DFT results

We ran PET-MAD-S 1.6 (machine-learned potential) on a Ta_{Ca} center in tetragonal CaIrAl4Si2 (P4/mmm, no. 123) (1 out of 4) and found that its substitutional energy is 4.71 eV.
When a Sb_{Sn} center (site 2 of 2) in triclinic SnGe5 (P1, no. 1) (1 out of 6) is calculated with MACE-MPA-0 (machine-learned potential), the substitutional energy is 0.30 eV.
We ran PET-OMAD-S (machine-learned potential) on an Al_{Mg} center in orthorhombic Mg2LaPd (Cmcm, no. 63) (1 out of 12) and found that its substitutional energy is -0.77 eV.
We ran r2SCAN on a Mg_{In} center (site 3 of 4) in rhombohedral In4Ga2AlP7 (R3m, no. 160) (1 out of 12) and found that its substitutional energy is 0.25 eV.
We ran SevenNet-l3i5 (machine-learned potential) on Ag substituting for Zn (next to 4 Te) in Zn3STe2 (C222) (1 in 12) and found that its substitutional energy is 0.72 eV.
When a Nb_{Ta} center in tetragonal Mg3TaPd4 (P4/mmm, no. 123) (1 out of 4) is calculated with r²SCAN+D3(BJ)-ATM (remark: doubtful: it includes the strain energy of another functional's geometry), the substitutional energy is -0.07 eV.
When a Ge_{Nb} center in cubic BaNbO3 (1 out of 8) is calculated with MACE-MPA-0 (machine-learned potential), the substitutional energy is 3.13 eV.
We ran r2SCAN on a Ge_{Al} center (next to 6 Al, 3 Ta and 3 Zr) in trigonal Zr3Ta3Al2C4 (P3m1, no. 156) (1 out of 6) and found that its substitutional energy is -0.28 eV.